Calculated properties

r²SCAN+U gives NbVO4 [Cmm2, No. 35] a separation of the two highest valence bands in the VBM spin channel of 0.25 eV.